RPBE//rev-vdW-DF2 run on elementary step cyclo[C(CHC)CH(O)CHCCHCH]* + O* -> cyclo[C(CHC)CH(O)CHCCCH]* + OH* on the Ru(10-11) surface finished: activation energy relative to the separately adsorbed reactants = 2.05 eV
RPBE//rev-vdW-DF2 run on Mo(111) surface reaction H* + AlI* → HI* + Al* (remark: only an estimate, as no saddle converged) finished: activation energy relative to the separately adsorbed reactants = 2.35 eV